First-principles data

| Compound | System | Theory | Remark | Result |
|---|---|---|---|---|
| amorphous InGaZnO4 of low density (5.53 g/cm³) | O atom (bonded to 2 In and 2 Ga; 3.20 Å from the defect) at an O vacancy holding two H (charge +2; as one H on metal and a hydroxyl; the missing O was bonded to 2 In and 1 Zn; nearest metals In at 2.1 Å, In at 2.1 Å, Zn at 2.6 Å, Zn at 3.6 Å and Zn at 3.6 Å) | LAK on r²SCAN geometries | such values missed their lab check; a learned potential made the glass | quadrupole coupling C_Q of ¹⁷O 1.50 MHz |
| amorphous-phase Ga<sub>2</sub>O<sub>3</sub> | O atom (bonded to 3 Ga at 1.83 to 1.91 Å) (the lower in coupling of 2 such), defect-free, quenched sample 2 | r2SCAN meta-GGA | such values missed their lab check; a learned potential made the glass | quadrupole coupling C_Q of ¹⁷O 5.59 MHz; field-gradient asymmetry η 0.38 |
| amorphous InGaZnO_x (In/Ga/Zn molar ratio 2/1/1) | O atom (bonded to 2 In and 1 Ga at 1.82 to 2.17 Å) (the higher in coupling of 2 such), defect-free, quenched sample 5 | r²SCAN with semicore states | such values missed their lab check; a learned potential made the glass | quadrupole coupling C_Q of ¹⁷O 4.93 MHz |
| amorphous InGaZnO_x (In/Ga/Zn molar ratio 1/2/1) | O atom (bonded to 1 In, 2 Ga and 1 Zn at 1.95 to 2.16 Å), defect-free, quenched sample 3 | r2SCAN meta-GGA | such values missed their lab check; a learned potential made the glass | quadrupole coupling C_Q of ¹⁷O 2.40 MHz; field-gradient asymmetry η 0.39 |